DFT results

| Compound | Space group | Case | Method | Remark | Result |
|---|---|---|---|---|---|
| Cs2Rb3KH6 | C2/m | - | r2SCAN+rVV10 | - | electron effective mass for density of states calculations 1.1 mₑ; effective DOS Nc (T = 300 K) 2.8e+19 cm⁻³; ΔE to next CB 0.33 eV; hole effective mass mh* 1.1 mₑ; hole DOS effective mass 2.0 mₑ; Nv at 300 K 7.2e+19 cm⁻³ |
| indium selenide chloride | P2_1/c | - | r2SCAN+rVV10 | - | EFG tensor eigenvalue Vzz for Cl -3.87 ×10²¹ V/m²; asymmetry parameter of the electric field gradient at Cl 0.94; magnitude of e²qQ/h at the Cl site 7.64 MHz; highest-frequency Cl NQR line 4.34 MHz |
| Li2NiMn2TiO8 | C2/m | - | r2SCAN+U | - | magnetic moment 0.00 μB/atom |
| BaHgBr6 | P2/m | - | r2SCAN+rVV10 | - | hole effective mass along [10−1] 0.21 mₑ; b-axis hole mass mh,b 4.7 mₑ; hole effective mass along [101] 23 mₑ |
| AgS | P6_3/mmc | - | DFT (r2SCAN) | - | atomic volume 22.1 Å³/atom |
| NH4AgWS4 | I-4 | - | r2SCAN+rVV10 | - | electron effective mass for density of states calculations 1.9 mₑ; effective DOS Nc (T = 300 K) 6.8e+19 cm⁻³; ΔE to next CB 0.07 eV; hole effective mass mh* 2.0 mₑ; hole DOS effective mass 8.6 mₑ; Nv at 300 K 6.3e+20 cm⁻³ |
| CsCuTeBr6 | C2 | - | r2SCAN+rVV10 | - | ΔEf -0.73 eV atom⁻¹ |
| Zr3Pt3ZnIn2 | Amm2 | - | DFT (r2SCAN) | - | average QTAIM charge of Zr 1.73 e; average QTAIM charge of Pt -1.84 e; average QTAIM charge of Zn 0.07 e; average QTAIM charge of In 0.14 e |
| NdPmBr3 | C2/m | - | r2SCAN+rVV10 shifted to the HSE06 gap | 4f levels left out | computed blueshift of the absorption onset from the bandgap 0.16 eV; direct-transition absorption onset at α = 10 × 10⁴ cm⁻¹ 1.32 eV; direct contribution to the absorption coefficient at 589 nm 26 per μm; ideal solar cell efficiency η (thickness L = 0.5 μm, direct absorption) 26.3 % |
| cubic Laves phase LaRh2 | - | - | DFT (r2SCAN) | - | electronic DOS at the Fermi energy 0.41 per eV per atom |
| Sr2IrSn8 | P4/mmm | 119Sn nuclear gamma resonance (NGR) spectrum | DFT (r2SCAN) | - | average isomer shift relative to CaSnO3 or SnO2 2.45 mm/s |
| TaRuPt2 | P4/mmm | - | DFT (r2SCAN) | - | ρλ along the worst axis 14.9 ×10⁻¹⁶ Ω m² |
| In3GaF6 | Fmmm | - | hybrid DFT (HSE06) | - | computed minimum direct energy gap 1.85 eV; computed band gap with SOC 1.81 eV |
| C14H11NO | P2_1 | - | r2SCAN+rVV10 | - | linear pressure coefficient of Eg -147 meV/GPa; computed band gap volume deformation potential 1.55 eV; computed derivative of the smallest direct gap with respect to ln V 1.10 eV; bulk modulus B 10.5 GPa |
| Ta2S | P4/nmm | - | r2SCAN+rVV10 | - | spectral width of the indefinite-permittivity range 0.00 eV; avg. Im ε_inter for λ from 800 to 2500 nm 46 |
| MgAg4Sn | C2/m | - | DFT (r2SCAN) | - | shear modulus μ 24.6 GPa; elastic modulus 67.0 GPa; Poisson's ratio 0.36; density 8.58 g/cm3; bulk modulus B 82.4 GPa; elastic anisotropy (universal index) 1.8 |